DFT results

NiAu2In (P4/mmm) | HSE06 | theoretical band gap 0.00 eV
lutetium indium selenide Lu2InSe (#166), on the lattice of Sc2InSe | r2SCAN | density of states within about 0.2 eV of the Fermi level 0.389 states/eV per atom | mean Fermi velocity 5.846 10⁵ m/s | Drude plasma energy (mean over directions) 4.305 eV | Drude plasma energy (in the basal plane) 4.370 eV | Drude plasma energy (along c) 4.171 eV | resistivity times mean free path, ρλ (mean over directions) 17.09 10⁻¹⁶ Ω m²
chalcopyrite-type zinc silicon phosphide | DD-RSH-CAM | theoretical smallest direct gap 1.959 eV; vs expt.: smallest direct gap 2.96 eV (chalcopyrite, 298 K, at Gamma)
calcium magnesium carbide Ca3MgC6 (#6) | PBEsol | bulk modulus 70 GPa
Ba-Ca compound BaCa (#227), on the lattice of BaSr | WC | density of states within about 0.2 eV of the Fermi level 1.638 states/eV per atom
TiVGe (Ima2) | r²SCAN+D3(BJ) | energy of formation -0.43 eV/atom
Mg-Pd-Ag compound Mg2PdAg (#225) | r2SCAN | volume 16.8 Å³/atom
scandium ruthenium silicide Sc3Ru2Si (#123), on the lattice of Sc3Ru2Ga | PBEsol | phonon-limited resistivity at 300 K 9.3 μΩ cm